compound, case, method, remark, result
first intermediate in the aqueous cleavage of the Si-Sb bond of Si(OH)3-SbH2 (a cluster model of antimony-doped silicon) by HF2⁻, "3 further explicit waters, etchant at 1 mol/L, associative path; at this point: adduct", B3LYP-D4/C-PCM, -, "length of the Si–Sb bond to the leaving group 2.615 Å; new Si–F bond length 1.806 Å; ∠(new bond, bond to LG) 86 deg"
the second transition state in the aqueous oxidation of the Si-Sb bond of SiH2(OH)-SbH2 (a cluster model of antimony-doped silicon) by H2O2 with F⁻, "3 further explicit waters, etchant at 1 mol/L, its parts already together, multistep oxidation; at this point: Si-Sb breaks", B3LYP-D4/C-PCM, the vibrations don't confirm a saddle, length of the Si–Sb bond to the leaving group 3.753 Å; imaginary frequency magnitude 30 cm^-1